First-principles data

crystal & symmetry & theory & formation energy from the elements [eV per atom] \\
\hline
K2 Mn2 O5 Rb4 & #136 & PBE+U & -1.49 \\